First-principles data

* Pb₂VOF₆ (space group C2/c): r²SCAN+U C46 -1.1 GPa
* BaVSe3 (space group Cmc21): r²SCAN+rVV10 saturation magnetization 0.093 T, degree of spin polarisation at the Fermi energy 92 %
* HfBi (space group Pmmn): r²SCAN+rVV10 imaginary dielectric function ε2 (interband only) at 0.5 eV 25, imaginary dielectric function ε2 (interband only) at 0.75 eV 17, imaginary dielectric function ε2 (interband only) at 1 eV 11, imaginary dielectric function ε2 (interband only) at 1.25 eV 9.7, imaginary dielectric function ε2 (interband only) at 1.5 eV 11, imaginary dielectric function ε2 (interband only) at 2 eV 15
* Sc5Co2Ge (space group I4/mcm): DFT-r2SCAN average partial charge on scandium by Bader partitioning 1.37 e, average partial charge on cobalt by Bader partitioning -2.12 e, average partial charge on germanium by Bader partitioning -2.60 e
* Sm5As2O10Cl (space group C2/m): DFT-r2SCAN (remark: 4f levels left out) E_hull 0.0 meV/atom, ρ_calc 6.60 g cm⁻³
* C₈H₁₈O₄S₄ (space group C2/c): r²SCAN+rVV10 ΔHf -0.34 eV/atom
* Ta2PtAl3 (space group R-3m): DFT-r2SCAN Ta 5d orbital occupancy per atom 4.1, band center ε_5d − EF of occupied Ta states -1.94 eV, Pt 5d orbital occupancy per atom 8.9, band center ε_5d − EF of occupied Pt states -4.64 eV, Al 3p orbital occupancy per atom 2.4, band center ε_3p − EF of occupied Al states -4.07 eV
* Tb₄RhIn (space group F-43m): DFT-r2SCAN dNN(Tb–Rh) 2.82 angstrom, In–In nearest-neighbor distance 3.18 angstrom, dNN(Tb–In) 3.25 angstrom
* CuAlTeSe (space group Cc): DFT-r2SCAN Cu 3d orbital occupancy per atom 9.8, normalized first moment of the occupied Cu 3d projected density of states about the VBM -1.84 eV, Al 3p orbital occupancy per atom 1.7, Te 5s orbital occupancy per atom 1.7, normalized first moment of the occupied Te 5s projected density of states about the VBM -11.76 eV, Te 5p orbital occupancy per atom 4.5
* Ca₃Pt₄Si₄ (space group Immm): DFT-r2SCAN imaginary dielectric function ε2 (interband only) at 3 eV 7.0, imaginary dielectric function ε2 (interband only) at 5 eV 6.5
* Na2CdPuS4 (space group P2/m): DFT-r2SCAN electron effective mass along [100] 4.7 m_e, electron mass parallel to the b-axis 10 m_e
* Ba₂CuPtO₆ (space group P-3m1): r²SCAN+U Ba 5p orbital occupancy per atom 5.9, band center ε_5p − EF of occupied Ba states -11.26 eV, Cu 3d orbital occupancy per atom 9.0, band center ε_3d − EF of occupied Cu states -4.86 eV, Pt 5d orbital occupancy per atom 7.4, band center ε_5d − EF of occupied Pt states -4.42 eV
* YSiBO₅ (space group P3₁21): DFT-r2SCAN ΔHf -3.21 eV/atom
* Pd₉ZnBi₂ (space group P4/mmm): DFT-r2SCAN electronic DOS at the Fermi energy 0.29 per eV per atom
* AcCdCr₂O₈ (space group I-4m2): r²SCAN+U ΔHf -2.16 eV/atom
* C₁₁H₁₅N₃O₄S (space group P-1): r²SCAN+rVV10 average partial charge on carbon by Bader partitioning 0.18 e, average partial charge on hydrogen by Bader partitioning 0.07 e, average partial charge on oxygen by Bader partitioning -0.94 e, average partial charge on nitrogen by Bader partitioning -0.81 e, average partial charge on sulfur by Bader partitioning 3.21 e